Task: estimate the PBEsol ΔSCF on r²SCAN+rVV10 geometries result for a B atom (in BF2; bonded to 2 F, and to C of the surface) of reacted BF3 (split into CH3BF2 (with CH3 from the slab, with no bond to the surface) and F (on Si)) on CH₃-terminated Si(111) (one CH₃ per surface Si atom) (surface coverage 0.87 nm⁻²) (remark: not checked against measurements; other products may be lower; less sure, as electrons probably drifted into a level that the hole pulls down).
Answer: B 1s binding energy shift relative to B bonded to 3 F in gas-phase BF₃ -4.42 eV

Task: estimate the PBEsol ΔSCF on r²SCAN geometries result for a defect pair of F substituting for O and B substituting for Si (F_O–B_Si) in low quartz (silica) (charge 0, atom: B with 3 O at 1.36 to 1.37 Å, part of the defect) (remark: such values missed their lab check, which had only other elements).
Answer: B 1s core-level shift with respect to B_Si in the -1 charge state 1.40 eV

Q: What does r²SCAN ΔSCF give for a B self-interstitial (Bᵢ) in boron nitride [F4̄3m, #216] (charge +1, atom: B with 1 B at 1.43 Å and 2 N at 1.43 Å, part of the defect) (remark: such values missed their lab check, which had only other elements)?
A: The B 1s core-level binding energy shift from the defect-free crystal is -0.81 eV, the B 1s BE shift due to initial-state effects, relative to the perfect lattice is -0.82 eV and the final-state relaxation contribution to the B 1s BE shift from the perfect-lattice value is 0.01 eV.